Simulation summary

- orthorhombic ZnMgO₂ (Pmc2₁), bismuth atom occupying a magnesium lattice site (Bi_Mg), chemically ordered alloy: DD-RSH-CAM (remark: this charge state isn't settled) nearest-neighbour Bi–O distance, charge state +3 1.96 Å, bismuth displacement from the lattice site in the +3 charge state 0.11 Å, nearest-neighbour Bi–O distance, charge state +2 2.07 Å, bismuth displacement from the lattice site in the +2 charge state 0.04 Å
- HfZrO4 (Pc), C on O's site next to Si on Hf's site, polar orthorhombic phase, Hf and Zr in alternate (001) planes, charge -2, at a 4-fold site of O, C1 symmetry, local vibrational mode: the 3rd highest of 3: r2SCAN (remark: its lab check passed, but had no case like this; the structure may be metastable in r2SCAN; may lie within the host's longitudinal optical band) ω_harm 798 cm⁻¹, ω_harm (defect ²⁸Si → ³⁰Si) 793 cm⁻¹, harmonic frequency with ¹³C substituted for ¹²C at the defect C atom 795 cm⁻¹
- amorphous form of Ga₂O₃, O atom (bonded to 3 Ga; 1.96 Å from the defect) at an O vacancy holding one H (charge +1; as H on metal; the missing O was bonded to 3 Ga; nearest metals Ga at 1.7 Å, Ga at 2.1 Å, Ga at 2.3 Å, Ga at 3.3 Å and Ga at 3.3 Å): r2SCAN (remark: such values missed their lab check; a learned potential made the glass) ¹⁷O quadrupole coupling constant (C_Q) 5.04 MHz, ηQ 0.53
- C at the Σ5 (210)/[001] symmetric tilt GB in body-centred cubic W, areal solute density 1/0.90 nm⁻²: r2SCAN (remark: this method missed its lab check) segregation energy at the most stable site, relative to an interstitial site in bulk W (negative = favorable segregation) -2.87 eV
- iridium interstitial in amorphous Nb₂O₅, charge state q = -1, lowest-energy site per supercell, averaged over supercells: r2SCAN (remark: this method missed its lab check; a learned potential made the glass) NN distance around Ir 2.02 Å
- Q³ α-cristobalite SiO₂(101) surface (4.9 SiOH nm⁻²), band of the Si-O stretch of OH bonded to Si (mixed with the motion of the slab's own bonds; bend of OH bonded to Si; 5 modes per cell) at the reacting site before the step Ta-O-H* + HfCl4 → Ta-O-HfCl3* + HCl (earlier: TaCl5 binds at O-H and loses Cl as HCl, then H2O replaces the grafted group's Cl with OH, releasing HCl (four times)), 1.6 nm² surface cell: r2SCAN+rVV10 (remark: not checked against measurements) surface-normal component of the infrared intensity per cell 310 km/mol
- monoclinic HfO₂, tin atom occupying a hafnium lattice site neighboring an oxygen self-interstitial (Sn_Hf–Oᵢ), charge +1, spin 1/2, about C1 symmetry, nucleus: O with 1 O at 1.37 Å, 2 Hf at 2.16 to 2.26 Å and 1 Sn at 2.40 Å, 1.37 Å from the atom with the most spin: PBEsol on HSE06 geometries a_iso(¹⁷O) -9.13 MHz, ¹⁷O anisotropic hfi parameter (A∥ − a)/2 -28.3 MHz, CQ(¹⁷O) -14.2 MHz, local spin population from Voronoi analysis 0.154 electrons
- Mg3CdTe4 (P-43m), interstitial Na, an ordered alloy, with the pure elements as reservoirs: HSE06 (remark: a lower state may be missing; not checked against measurements) formation energy for EF in the middle of the band gap -0.49 eV, stable charge state q at midgap EF 1 e, formation energy at the VBM for charge state +1 -1.87 eV
- bare Mo(110) surface, N atom (bonded to 2 C and Ta, and to Mo of the surface; one of 2 alike) of intact adsorbed Ta(NtBu)(NEt2)3, adsorbate coverage of 0.65 per nm²: r2SCAN+rVV10 minimum N–C bond length 1.47 Å, longest N–C bond length 1.48 Å, length of the N–Ta bond 2.33 Å, adsorbate–substrate bond distance d(N–Mo) 2.21 Å, vertical distance above the highest heavy atom of the adsorbate-free surface 2.4 Å
- [Co(C₇H₆N₂)(OH)(H₂O)₃]⁺ cation in water, trigonal bipyramidal, quartet, ligand bound by 1 ring N, protonated at ring N; ligand, in any protonation state: benzimidazole: B3LYP-D4/C-PCM with no outer waters O–H distance for the bond involving the most positive hydrogen atom 0.971 Å, zero-point energy 541.1 kJ/mol, coordination number of Co 5
- tetragonal (P42/nmc) phase of HfO₂ doped with Sc on 12.5% of cation sites, with 3.12% of the O sites vacant for charge compensation, coherent with the (001) plane of the polar phase at 0% biaxial strain, in its own most stable orientation, one SQS supercell (Hf₂₈Sc₄O₆₂): PBEsol (remark: the same calculation in r2SCAN+rVV10 missed its lab check; the tetragonal cell is distorted, and is tetragonal only on average) energy difference from the polar Pca2_1 film, E − E_film(Pca2_1) 13.6 meV per formula unit
- cubic Au (Fm-3m), vacancy-mediated migration of aluminum, substitutional on the Au site, paired with V_Au: RPBE on r2SCAN geometries (remark: not checked against measurements) 3D migration barrier 0.34 eV, highest saddle-point energy for solute jumps, relative to the most stable solute–vacancy pair 0.34 eV, solute–vacancy binding energy (positive = attractive) 0.05 eV